{"formula": "MnRhBi3", "sg": "C2/m", "case": "Re substituting for Mn (10-fold site), 1 in 6", "xc": "r²SCAN", "remark": "doubtful", "density of states within about 0.4 eV of the Fermi energy [states/eV per atom]": 0.487, "DOS spin polarization near E_F [%]": -8.20, "net spin magnetization integrated over the cell [Bohr magnetons]": 19.39, "largest atomic spin magnetic moment [Bohr magnetons]": 4.298}
{"formula": "RhPt5In2 intermetallic", "sg": "Pbam, no. 55", "case": "point defect Rh_In[0], 32 atoms per supercell", "xc": "WC", "density of states within about 0.4 eV of the Fermi energy [states/eV per atom]": 0.913}
{"formula": "L12 VRh3", "case": "point defect Ti_V, 25% Ti doping", "xc": "PBEsol", "density of states within about 0.4 eV of the Fermi energy [states/eV per atom]": 0.708}
{"formula": "HfTaNb6 intermetallic", "sg": "Amm2, no. 38", "case": "point defect Vac_Nb[0] (site 4 of 4), 32 atoms per supercell", "xc": "HSE06", "density of states within about 0.4 eV of the Fermi energy [states/eV per atom]": 1.062}
{"formula": "Pt7Ag5", "sg": "P2/m", "case": "Zn substituting for Ag (next to 5 Ag and 7 Pt), 1 in 10", "xc": "SOGGA", "density of states within about 0.4 eV of the Fermi energy [states/eV per atom]": 0.861}
{"formula": "ZrIn6", "sg": "Fm-3m", "case": "Mg substituting for In, 1 in 24", "xc": "PBEsol", "density of states within about 0.4 eV of the Fermi energy [states/eV per atom]": 0.512}
{"formula": "La9AlSn2 intermetallic", "sg": "P4/mmm, no. 123", "case": "point defect Al_La[0] (site 1 of 4), 24 atoms per supercell", "xc": "PBEsol", "density of states within about 0.4 eV of the Fermi energy [states/eV per atom]": 1.114}
{"formula": "Heusler MnCo2Si", "sg": "Fm-3m, no. 225", "case": "point defect Rh_Mn, 1 out of 8", "xc": "PBEsol", "density of states within about 0.4 eV of the Fermi energy [states/eV per atom]": 0.469, "DOS spin polarization near E_F [%]": 30.71, "net spin magnetization integrated over the cell [Bohr magnetons]": 37.99, "largest atomic spin magnetic moment [Bohr magnetons]": 2.917}
{"formula": "vanadium silver telluride V4AgTe8", "sg": "I-4m2, no. 119", "case": "point defect Se_Te (4-fold site), 1 out of 16", "xc": "r²SCAN", "density of states within about 0.4 eV of the Fermi energy [states/eV per atom]": 0.493, "DOS spin polarization near E_F [%]": 39.22, "net spin magnetization integrated over the cell [Bohr magnetons]": 13.76, "largest atomic spin magnetic moment [Bohr magnetons]": 1.941}
{"formula": "Hf3TiC4", "sg": "C2/m", "xc": "r²SCAN", "density of states within about 0.4 eV of the Fermi energy [states/eV per atom]": 0.133}
{"formula": "hafnium gallium sulfide HfGaS", "sg": "P4/nmm, no. 129", "case": "point defect Vac_S[0], 48 atoms per supercell", "xc": "r²SCAN", "density of states within about 0.4 eV of the Fermi energy [states/eV per atom]": 0.342}
{"formula": "Ti2Ag3AuGa2 intermetallic", "sg": "P4mm, no. 99", "xc": "TM", "density of states within about 0.4 eV of the Fermi energy [states/eV per atom]": 0.618, "DOS spin polarization near E_F [%]": 4.24, "largest atomic spin magnetic moment [Bohr magnetons]": 0.720}